Calculated properties

Within HSE06, P on the Sb site (P_Sb) in SnSb2Te4 (R-3m, no. 166) (site fraction 1/8) is found to have a calculated widest gap near the Fermi level of 0.517 eV and a calculated gap between filled and empty levels of 0.517 eV.